BaSr$_5$As$_3$ (barium strontium arsenide) in P$\bar{1}$
functional: r2SCAN meta-GGA
signed distance to the hull of all other phases (positive above): 17 meV per atom
cohesive energy per atom: 3.30 eV/atom
total DOS at the Fermi energy: 0.12 per eV per atom

Cs$_2$PbFeI$_5$F in Cm
functional: r²SCAN+U
signed distance to the hull of all other phases (positive above): 92 meV per atom

Bi2Mn2O3S2 in I4/mmm
functional: r²SCAN+rVV10
remark: with spin-orbit coupling
signed distance to the hull of all other phases (positive above): 114 meV per atom

Mg$_{11}$Ni$_2$Mn$_7$Ge$_{10}$O$_{40}$ in R$\bar{3}$m
functional: r²SCAN+U
signed distance to the hull of all other phases (positive above): 10 meV per atom

HgGaTeSeI in Cm
functional: r²SCAN+rVV10
signed distance to the hull of all other phases (positive above): 41 meV per atom

V$_2$MoO$_5$ (vanadium molybdenum oxide) in P2/c
functional: r²SCAN+U
signed distance to the hull of all other phases (positive above): 55 meV per atom

Bi$_2$CoSnO$_6$ (bismuth cobalt tin oxide) in P2$_1$/c
functional: r²SCAN+U+rVV10
signed distance to the hull of all other phases (positive above): 26 meV per atom

Cs$_4$(OH)I$_3$ in P4mm
functional: r2SCAN meta-GGA
signed distance to the hull of all other phases (positive above): 23 meV per atom